First-principles data

| compound | symmetry | theory | calculated energy band gap [eV] |
|---|---|---|---|
| Ba1 Cr1 O6 Sn1 Sr1 | F-43m | LAK | 0.00 |
| Ga4 Pb1 Sr2 Zn3 | P-4m2 | PBEsol | 0.00 |